DFT results

HSE predicts that Si on Ru's site in a stack of amorphous Al2O3 between Ru(0001) electrodes (in the electrode's outer plane at interface 1, at a site bonded to 1 O + 9 Ru, 10.5×10¹³ per cm²) (remark: one site in one model; run without spin) has a net Bader charge of the Si atom of 1.16 e.